Simulation summary

1. clean Ag(111) single-crystal surface, ordered monolayer of the amine C8H19N (R-NH2 → RNH2*, R = octyl), 4.63 molecules per nm², 1 per cell: optB88-vdW on rev-vdW-DF2 geometries (remark: not checked against measurements) monolayer formation energy per molecule from the uncoated substrate and the vapor (negative values favorable) -1.34 eV
2. clean Ti(0001) single-crystal surface, ordered monolayer of the phosphonic acid C4H11O3P (R-PO(OH)2 → RPO3H* + ½ H2, R = butyl), 3.85 molecules per nm², 2 per cell: BEEF-vdW on rev-vdW-DF2 geometries (remark: not checked against measurements; r2SCAN+rVV10's magnetism here may be an artefact; without spin, though the layer may be magnetic) monolayer formation energy per molecule from the uncoated substrate and the vapor (negative values favorable) -3.57 eV
3. amorphous mixed oxide of indium, gallium and zinc in the atomic proportions 3:2:1, In atom (bonded to 5 O; 3.59 Å from the defect) at interstitial H (charge +1; as a hydroxyl; nearest metals In at 2.6 Å, In at 2.7 Å, In at 2.7 Å, Ga at 2.8 Å and In at 3.0 Å): HSE06 on r²SCAN geometries (remark: such values missed their lab check, which had only other elements; a learned potential made the glass) C_Q (e²qQ/h) of ¹¹⁵In -193 MHz
4. clean Si(001)-2×1, strained by +3.0% in its plane, reaction In (adatom) + Si (top layer) → In (top layer) + Si (adatom) (an adatom's exchange into the top layer), 2.51 nm² cell: transition-state theory on r²SCAN+rVV10 (remark: not checked against measurements; a bare dimer is flat rather than buckled in some state; a structure isn't fully relaxed; its electronic state is in doubt; on this stretched face a flat dimer may be lower) log10 of the rate constant in s⁻¹ at 400 °C 0.7, log10 of the rate constant in s⁻¹ at 600 °C 3.5, log10 of the rate constant in s⁻¹ at 800 °C 5.2, log10 of the rate constant in s⁻¹ at 1000 °C 6.4
5. Al vacancy near the interface of a SiO2 layer on the polar faces of Al0.25Ga0.75N, 0.6 Å into the Al0.25Ga0.75N from interface 1, the metal face, (0001), of Al0.25Ga0.75N against SiO2, at a site bonded to 3 N + 1 O: HSE06 (remark: one site in one model; this method missed its lab check) -1/-2 trap level above the Al0.25Ga0.75N valence band edge 2.02 eV, depth of the (-1/-2) level below the Al0.25Ga0.75N conduction band minimum 1.70 eV, (-1/-2) charge transition level above the VBM of amorphous SiO2 3.00 eV, trap depth below the conduction band of amorphous SiO2, -1/-2 transition 4.47 eV, -2/-3 trap level above the Al0.25Ga0.75N valence band edge 2.82 eV, depth of the (-2/-3) level below the Al0.25Ga0.75N conduction band minimum 0.90 eV
6. cubic InP (indium(III) phosphide) (F-43m, no. 216), Ga_In at the P core of the 30° Shockley partial dislocation, Burgers vector 1/6⟨112⟩, line along ⟨110⟩, glide plane (111), core structure: glide set, with its core atoms paired along the line, one defect per 16.7 Å of line: r2SCAN (remark: this method missed its lab check in Si) dislocation binding energy of the defect with charge 0, positive if attractive 0.15 eV
7. beta-gallia, Hf–Zn defect pair (Hf_{Ga}–Zn_{Ga}), in its lowest form at each charge: DD-r²SCAN (remark: not checked against measurements) lowest eigenvalue of the elastic dipole tensor in charge state 0 (positive for lattice expansion) 13.2 eV, median of the three elastic dipole tensor eigenvalues for the defect with charge 0 (positive when the crystal tends to expand) 15.0 eV, P1 in the 0 charge state (elastic dipole principal values ordered P1 ≥ P2 ≥ P3, positive for dilatation of the crystal) 15.2 eV
8. Cu (Fm-3m), triangular 15-atom Cu islands on the (111) surface, unreconstructed, one layer high on the crystal's own sites, 6×6 cell, one bounded by A steps (square microfacets) and one by B steps (triangular microfacets): r²SCAN+rVV10 on rescaled PBEsol geometries (remark: not checked against measurements; includes the corners and the periodic images) energy of the A-step island relative to the B-step island 130 meV, A-step minus B-step island energy, normalised by the perimeter length in interatomic spacings 7.9 meV